Simulation summary

Task: estimate the r2SCAN meta-GGA result for Zr2ZnAl (No. 123).
Answer: mean Bader charge (Zr) 0.88 e, mean Bader charge (Zn) -0.98 e and mean Bader charge (Al) -0.77 e

Q: What does r²SCAN+rVV10 give for TlAgHgBr4 (No. 11)?
A: The mean Bader charge (Tl) is 0.71 e, the mean Bader charge (Ag) is 0.46 e, the mean Bader charge (Hg) is 0.71 e and the mean Bader charge (Br) is -0.47 e.

Task: estimate the r²SCAN+rVV10 result for C14H13CoNO7 (No. 2).
Answer: electron density of states mass 2.9 m_e, effective density of conduction states at 300 K 1.2e+20 per cm³, distance to the next conduction band of its spin 0.02 eV, distance to the conduction bottom of the other spin 0.03 eV, hole density of states mass 11 m_e and effective density of valence states at 300 K 9.1e+20 per cm³

As measured, MgTe (wurtzite, P63mc) has a density of 3.85 g/cm³.
Q: What does r²SCAN+rVV10 give for magnesium telluride (No. 194)?
A: The shear modulus is 29.6 GPa, the Young's modulus is 74.6 GPa, the Poisson ratio is 0.26, the density is 4.85 g/cm³, the hydrostatic bulk modulus is 51.8 GPa and the universal anisotropy index is 0.05.

Task: estimate the HSE06 hybrid DFT result for CsIn2TiCl6 (No. 12).
Answer: sizes of the largest moments within atomic spheres (Ti) 0.81 μB

Q: What does r2SCAN meta-GGA give for MgPo(BO3)2 (No. 148)?
A: The energy above hull is 4 meV/atom, the cohesive energy is 5.59 eV/atom, the density is 5.50 g/cm³ and the formation energy with spin-orbit coupling is -2.183 eV/atom.

Task: estimate the r²SCAN+rVV10 result for C14H22CoN4O10 (No. 2).
Answer: elastic constant (C45) -2.3 GPa, elastic constant (C46) -2.6 GPa and elastic constant (C56) 2.0 GPa

Task: estimate the r2SCAN meta-GGA result for PbV4Se8 (C2/m).
Answer: mean Bader basin volume (Pb) 28.1 Å³, mean Bader basin volume (V) 10.1 Å³ and mean Bader basin volume (Se) 30.5 Å³

Task: estimate the r²SCAN shifted to the HSE06 gap result for AgSb(PO4)2 (No. 147).
Answer: refractive index at 589 nm (across c) 1.73 and refractive index at 589 nm (along c) 1.79

Q: What does r2SCAN meta-GGA give for ZrTi2Ga (No. 10)?
A: The colour CIELAB (L*) is 78, the colour CIELAB (a*) is 0.00, the colour CIELAB (b*) is 2 and the colour CIELAB (C*) is 2.

Q: What does r2SCAN meta-GGA give for Na2YF6 (No. 189)?
A: The plasma frequency is 0.85 eV, the rms Fermi velocity is 0.61 ×10⁵ m/s, the resistivity times mean free path is 45.4 ×10⁻¹⁶ Ω m², the lowest plasma frequency is 0.56 eV, the highest plasma frequency is 1.24 eV and the resistivity times mean free path along best axis is 24.0 ×10⁻¹⁶ Ω m².

Task: estimate the r²SCAN+rVV10 result for TlScP2Se7 (C2).
Answer: electron mass (normal to the bc plane) 0.32 m_e, electron mass (along b) 0.47 m_e and electron mass (along c) 3.6 m_e

Q: What does r²SCAN+rVV10 give for C2H11N9O8 (No. 9)?
A: The electrons per atom (filled shells, C 2p) is 1.7, the band centre from the valence band top (filled shells, C 2p) is -6.17 eV, the electrons per atom (filled shells, H 1s) is 0.5, the band centre from the valence band top (filled shells, H 1s) is -7.58 eV, the electrons per atom (filled shells, O 2p) is 4.5 and the band centre from the valence band top (filled shells, O 2p) is -3.10 eV.

Q: What does r2SCAN meta-GGA give for Ba2CaIn2O6 (I4/mmm)?
A: The theoretical band gap is 1.52 eV.

Task: estimate the r²SCAN+rVV10 result for LaSe2F (Pm).
Answer: electron density of states mass 0.41 m_e, effective density of conduction states at 300 K 6.5e+18 per cm³, distance to the next conduction band 1.39 eV, hole mass 0.71 m_e, hole density of states mass 0.82 m_e and effective density of valence states at 300 K 1.9e+19 per cm³

Q: What does r2SCAN meta-GGA give for Zr6NiAs2 (No. 189)?
A: The plasma frequency is 3.10 eV, the rms Fermi velocity is 3.14 ×10⁵ m/s, the resistivity times mean free path is 16.7 ×10⁻¹⁶ Ω m², the lowest plasma frequency is 2.07 eV, the highest plasma frequency is 4.51 eV and the resistivity times mean free path along best axis is 8.13 ×10⁻¹⁶ Ω m².

Q: What does r2SCAN meta-GGA give for YMgAu2Ga2 (No. 164)?
A: The states at Fermi level with spin-orbit coupling is 0.44 per eV per atom.

Task: estimate the r2SCAN meta-GGA result for Eu4Ge4O11 (No. 35).
Answer: formation energy -2.35 eV/atom

Task: estimate the r2SCAN meta-GGA result for Hf2Zr3TiN6 (No. 12).
Answer: reflectance (450 nm) 63 %, reflectance (550 nm) 84 %, reflectance (633 nm) 89 % and reflectance (650 nm) 90 %

As measured, HfIr (phase not stated) has a formation enthalpy of -196.1 kJ/mol (crystal structure not reported).
Task: estimate the r2SCAN meta-GGA result for HfIr (No. 63).
Answer: formation energy -1.05 eV/atom

Task: estimate the HSE06 hybrid DFT result for Mg4NiO4(OH)2 (No. 164).
Answer: sizes of the largest moments within atomic spheres (Ni) 1.71 μB and sizes of the largest moments within atomic spheres (O) 0.13 μB

Q: What does r2SCAN meta-GGA give for ScPdCuAu (No. 216)?
A: The mean Bader charge (Sc) is 1.68 e, the mean Bader charge (Pd) is -0.74 e, the mean Bader charge (Cu) is 0.08 e and the mean Bader charge (Au) is -1.03 e.

Q: What does r2SCAN meta-GGA give for Au3InBiSb (P21/m)?
A: The formation energy is -0.07 eV/atom.

Q: What does r²SCAN+U give for MnSc2SnO6 (No. 146)?
A: The volume is 11.9 Å³/atom.

Task: estimate the r2SCAN meta-GGA result for Sr3La (No. 187).
Answer: nearest neighbours (Sr–La) 4.04 Å and nearest neighbours (Sr–Sr) 4.15 Å

Q: What does r²SCAN+U give for K2Cu2NiF6 (C2/m)?
A: The volume is 14.7 Å³/atom.

Q: What does r2SCAN meta-GGA give for Nb2SiC (No. 194)?
A: The reflectance (450 nm) is 49 %, the reflectance (550 nm) is 55 %, the reflectance (633 nm) is 62 % and the reflectance (650 nm) is 61 %.

Q: What does r2SCAN meta-GGA give for SnSbF6 (No. 225)?
A: The mean Bader charge (Sn) is 2.26 e, the mean Bader charge (Sb) is 2.35 e and the mean Bader charge (F) is -0.77 e.

Task: estimate the r²SCAN+rVV10 shifted to the HSE06 gap result for Ba3Ag2S4 (No. 12).
Answer: refractive index at long wavelengths 2.37, electronic permittivity 5.61, refractive index at 589 nm 2.52, birefringence at long wavelengths 0.045, birefringence at 589 nm 0.070 and onset of direct absorption at 1 per μm 2.80 eV

Q: What does r²SCAN+rVV10 give for C10H16Cl4N6Pd (No. 2)?
A: The bulk modulus is 16 GPa.

Q: What does r2SCAN meta-GGA give for LaYAl2 (No. 38)?
A: The states at the Fermi level per eV per atom of its element (La 5d) is 0.86, the states at the Fermi level per eV per atom of its element (La 4f) is 0.053, the states at the Fermi level per eV per atom of its element (Y 4d) is 0.86 and the states at the Fermi level per eV per atom of its element (Al 3p) is 0.41.

Q: What does r2SCAN meta-GGA give for VMn2Ru3 (No. 123)?
A: The permittivity at 633 nm (ε1) is 7.9 and the permittivity at 633 nm (ε2) is 41.